At the r2SCAN level, NiCu4 (R-3m) shows a magnetic moment of 0.07 Bohr magnetons per atom.
According to r2SCAN+rVV10, Rb3Ac2UTe6 (C2/m) has a fully spin-polarised energy range at the top of the valence band of 1.44 eV and a fully spin-polarised energy range at the bottom of the conduction band of 0.14 eV.
According to r2SCAN, SrMg2P2 (P-3m1) has a B/G ratio of 1.30, a longitudinal acoustic velocity of 6.45 km s⁻¹, a sound velocity v_T (shear mode) of 3.97 km s⁻¹, an average elastic wave velocity v_m of 4.38 km s⁻¹, a Θ_D of 458 K and a κ_min of 0.98 W/(m K).
At the r2SCAN level, Cu3GaAl2Se6 (C2) shows an electron effective mass m* of 0.15 mₑ.
At the r2SCAN level, MoMn4Ru (F-43m) shows a Mo 4d PDOS per atom integrated over occupied states of 5.4, a centroid of the occupied Mo 4d PDOS (E_F = 0) of -2.33 eV, a Mn 3d PDOS per atom integrated over occupied states of 5.7, a centroid of the occupied Mn 3d PDOS (E_F = 0) of -3.04 eV, a Ru 4d PDOS per atom integrated over occupied states of 7.4 and a centroid of the occupied Ru 4d PDOS (E_F = 0) of -2.64 eV.
According to HSE06, CrGe2F6 (C2/c) has a theoretical bandgap energy of 3.61 eV.
According to r2SCAN+rVV10, BiCuS2 (Pnma) has a mean atoms-in-molecules (AIM) basin volume for Bi of 23.6 Å^3, a mean atoms-in-molecules (AIM) basin volume for Cu of 13.4 Å^3 and a mean atoms-in-molecules (AIM) basin volume for S of 24.6 Å^3.
According to r2SCAN with spin–orbit coupling, Y5Co3 (I4/mcm) has a magnetic polarization J (spin only) of 0.07 T.